Q: What does r²SCAN + spin-orbit coupling give for conduction electrons in vacancy-ordered double perovskite Cs$_2$TeI$_6$?
A: The highest power factor over relaxation time (300 K) is 8.7 ×10¹⁰ W/(m K² s), the highest power factor over relaxation time (600 K) is 22 ×10¹⁰ W/(m K² s) and the highest power factor over relaxation time (900 K) is 33 ×10¹⁰ W/(m K² s).

Q: What does r²SCAN+U give for Sr2CoO2Cl2 (space group I4/mmm) (at 300 K)?
A: The median free path (heat carriers) is 18 nm, the median speed (heat carriers) is 2.9 km/s and the median lifetime (heat carriers) is 6.0 ps.

Task: estimate the r2SCAN meta-GGA result for MgGa$_2$SiN$_4$ (space group I$\bar{4}$2m, #121).
Answer: highest polar longitudinal frequency 923 cm-1

Task: estimate the HSE06 + spin-orbit coupling result for conduction electrons in PtSe$_4$ (space group P2$_1$/c, #14).
Answer: highest power factor over relaxation time (300 K) 6.6 ×10¹⁰ W/(m K² s), highest power factor over relaxation time (600 K) 20 ×10¹⁰ W/(m K² s) and highest power factor over relaxation time (900 K) 29 ×10¹⁰ W/(m K² s)

Task: estimate the r2SCAN meta-GGA result for RbAlSiO$_4$ (space group Pna2$_1$, #33).
Answer: mean phonon frequency (Rb) 72 cm-1, mean phonon frequency (Al) 498 cm-1, mean phonon frequency (Si) 604 cm-1 and mean phonon frequency (O) 496 cm-1

Task: estimate the r2SCAN meta-GGA result for BaAuSF (space group Cmme, #67) (at 300 K).
Answer: median free path (heat carriers) 23 nm, median speed (heat carriers) 1.5 km/s and median lifetime (heat carriers) 16 ps

Task: estimate the r2SCAN meta-GGA result for MgZrPt$_2$Sb$_2$ (space group I$\bar{4}$2d, #122).
Answer: strongest infrared line 209 cm-1, strongest infrared line's intensity 256 km/mol, total infrared intensity 1021 km/mol and highest polar longitudinal frequency 244 cm-1

Q: What does HSE06 hybrid DFT give for GaAl$_3$N$_4$ (space group Cm, #8)?
A: The electronic permittivity is 4.38, the refractive index is 2.09, the birefringence is 0.038, the reflectance below the gap is 0.125 and the electronic polarisability is 10.8 Å³ per formula unit.

Task: estimate the r2SCAN meta-GGA result for tetragonal CsN$_3$ (space group I4/mcm, #140).
Answer: rms displacement at 298 K (Cs, c) 0.165 Å, rms displacement at 298 K (Cs, perpendicular to c) 0.188 Å, rms displacement at 298 K (N, c) 0.226 Å and rms displacement at 298 K (N, perpendicular to c) 0.188 Å

Task: estimate the r2SCAN meta-GGA result for La$_2$Sn$_2$O$_7$ (space group Fd$\bar{3}$m, #227) (at 600 K).
Answer: lattice thermal conductivity 3.8 W/(m K), isotopically pure lattice thermal conductivity 3.8 W/(m K), lattice thermal conductivity in 100 nm grains 2.6 W/(m K), lattice thermal diffusivity 1.4 mm²/s, isochoric heat capacity 2.77 MJ/(m³ K) and heat capacity weighted anharmonic linewidth percent of frequency 4.4

Task: estimate the r2SCAN meta-GGA result for scheelite-type KReO$_4$.
Answer: strongest infrared line 923 cm-1, strongest infrared line's intensity 949 km/mol, total infrared intensity 1840 km/mol and highest polar longitudinal frequency 972 cm-1

Q: What does HSE06 + spin-orbit coupling give for valence-band holes in BaZr(AsO$_4$)$_2$ (space group C2/m, #12)?
A: The Seebeck coefficient at 300 K (doping 1e+18 per cm³) is 727 μV/K, the Seebeck coefficient at 300 K (doping 1e+19 per cm³) is 528 μV/K, the Seebeck coefficient at 300 K (doping 1e+20 per cm³) is 331 μV/K and the Seebeck coefficient at 300 K (doping 1e+21 per cm³) is 139 μV/K.

Q: What does r2SCAN meta-GGA give for Mo$_3$B$_2$ (space group P4/mbm, #127)?
A: The compliances at 0 K (S11 + S12) is 1.71 1/TPa, the compliances at 0 K (S13) is -0.64 1/TPa and the compliances at 0 K (S33) is 2.41 1/TPa.

Task: estimate the r2SCAN meta-GGA result for GaOF (space group P41212) (remark: signs depend on the cell's orientation).
Answer: electrons' part of the Pockels coefficient (r41) 0.00 pm/V

Task: estimate the r²SCAN+rVV10 result for köttigite (Zn$_3$(AsO$_4$)$_2$·8H$_2$O).
Answer: isochoric specific heat at 298 K 0.791 J/(g K)

Q: What does r²SCAN + spin-orbit coupling give for valence-band holes in Ag$_2$GaAlSe$_4$ (space group I$\bar{4}$, #82)?
A: The Seebeck coefficient at 900 K (doping 1e+18 per cm³) is 743 μV/K, the Seebeck coefficient at 900 K (doping 1e+19 per cm³) is 547 μV/K, the Seebeck coefficient at 900 K (doping 1e+20 per cm³) is 353 μV/K and the Seebeck coefficient at 900 K (doping 1e+21 per cm³) is 176 μV/K.